With DFT (LDA), we obtain for the (110) surface of CsTlClI (P4mm) (13.7 Å film) a conduction band minimum below the vacuum level of 2.36 eV.

Calculations on K-site Na in O3-potassium chromium disulfide (sublattice concentration 1/7) with DFT-r2SCAN yield a total spin magnetic moment of the cell of 21 μB and a maximum local spin moment of 3.094 μB.